Q: What does LAK on r2SCAN geometries give for an In atom (neighbours O at 2.02, 2.05, 2.13, 2.14 and 2.62 Å; nearest metal Zn at 3.08 Å; 2.41 Å from the defect) at an O vacancy (charge +2; the missing O was bonded to 3 In and 1 Zn; nearest metals In at 2.2 Å, In at 2.4 Å, In at 2.8 Å, In at 3.3 Å and Zn at 3.5 Å) in low-density non-crystalline InGaZnO4 (mass density 5.53 g/cm³) (remark: such values missed their lab check, which had only other elements; a learned potential made the glass; includes a lasting rearrangement of the glass)?
A: The quadrupole coupling C_Q of ¹¹⁵In is -341 MHz and the field-gradient asymmetry η is 0.30.